cubic BN (F-43m, cubic), H interstitial defect complexed with an O-on-N substitution, charge +1, spin 1/2, about C3v symmetry, nucleus: B with 4 N at 1.54 to 1.57 Å, 3.32 Å from the atom with the most spin, mean of 3 alike / PBEsol on HSE06 geometries (remark: this charge is never the stable one) / isotropic ¹¹B hyperfine coupling constant 15.2 MHz / ¹¹B anisotropic hyperfine constant b (A∥ = a + 2b) 1.96 MHz / ¹¹B quadrupolar coupling constant CQ -0.31 MHz / net spin within the atom's Voronoi cell 0.019 electrons